First-principles data

- Sr2LaTa3O11 (space group Immm): DFT-HSE06 magnetic moment 0.0 μB per atom
- NaAg2SbS4 (space group P3221): r2SCAN+rVV10 magnetic moment 0.0 μB per atom
- Dy2Ga2Al (space group Immm): DFT-r2SCAN (remark: 4f moments left out; the magnetic order is undecided) magnetic moment 0.1 μB per atom
- LiPdPt6 (space group Fm-3m): DFT-r2SCAN magnetic moment 0.0 μB per atom
- Au2CaSi (space group Pnma, #62): DFT-r2SCAN magnetic moment 0.0 μB per atom
- MgZr2 (space group R-3m, #166): DFT-r2SCAN magnetic moment 0.0 μB per atom
- Y11Ni4In9 (space group Cmmm): DFT-r2SCAN magnetic moment 0.0 μB per atom
- Mg3Al4Rh(HPO4)4(PO4)4·8H2O (space group P1, #1): DFT-r2SCAN (remark: the magnetic order is undecided) magnetic moment 0.0 μB per atom
- CuVO3 (space group C2/c): r2SCAN+U magnetic moment 0.0 μB per atom
- La5Sb4Te (space group Immm, #71): DFT-r2SCAN magnetic moment 0.0 μB per atom
- KNaNbO5Pr (space group P4/nmm, #129): DFT-r2SCAN (remark: 4f moments left out) magnetic moment 0.0 μB per atom
- LiNbO3-type PbZnO3 (space group R3c): r2SCAN+rVV10 magnetic moment 0.0 μB per atom
- Ge15Hf24Mn (space group Imm2, #44): DFT-r2SCAN magnetic moment 0.1 μB per atom
- Al2N4SiZn (space group I-42m, #121): DFT-r2SCAN magnetic moment 0.0 μB per atom
- MnNi16O48Sn15 (space group R3, #146): r2SCAN+U (remark: the magnetic order is undecided) magnetic moment 0.0 μB per atom
- BPd2PrPt (space group P4mm, #99): DFT-r2SCAN (remark: 4f moments left out) magnetic moment 0.0 μB per atom
- La3BeScS7 (space group P63): DFT-HSE06 magnetic moment 0.0 μB per atom
- AgGaS4Zn2 (space group I-42m, #121): r2SCANh magnetic moment 0.0 μB per atom
- ordered In0.75Al0.25P (space group I-42m, #121): r2SCAN+rVV10 magnetic moment 0.0 μB per atom
- CrMoP2 (space group P63/mmc, #194): DFT-r2SCAN magnetic moment 0.0 μB per atom
- NaNbO2 (space group P63/mmc, #194): DFT-HSE06 magnetic moment 0.0 μB per atom
- Ga3Ru (space group P42/mnm, #136): DFT-r2SCAN magnetic moment 0.0 μB per atom
- Ba7MgO32Sn12 (space group Cm, #8): r2SCANh magnetic moment 0.0 μB per atom
- Mg3Pd4Sb (space group R-3m, #166): r2SCAN+rVV10 magnetic moment 0.0 μB per atom
- Ta3Ti (space group Cmmm, #65): DFT-r2SCAN (remark: the magnetic order is undecided) magnetic moment 0.0 μB per atom
- CHgTh2 (space group R3m, #160): DFT-r2SCAN magnetic moment 0.0 μB per atom
- Bi3Nd4Te (space group I4/mmm, #139): r2SCAN+rVV10 (remark: 4f moments left out) magnetic moment 0.0 μB per atom
- N3Sr3W (space group P63/m, #176): DFT-r2SCAN magnetic moment 0.0 μB per atom
- lead metaniobate (space group C2/m, #12): DFT-r2SCAN magnetic moment 0.0 μB per atom
- BCuS2 (space group I-42d, #122): DFT-r2SCAN magnetic moment 0.0 μB per atom
- Hg16Cd15ReO16Se16 (space group P1): DFT-r2SCAN (remark: the magnetic order is undecided) magnetic moment 0.0 μB per atom
- BiRhS (space group P213, #198): r2SCAN+rVV10 magnetic moment 0.0 μB per atom